DFT results

We ran HSEsol on Li₅NCl₂ in No. 166 (at a pressure of 6 GPa) and found that its calculated smallest direct gap is 3.665 eV.
When Bi₃SbSeTe₅ in No. 6 (-0.8% uniaxial strain parallel to [100]) is calculated with PBE0@PBE, the calculated smallest direct gap is 1.052 eV.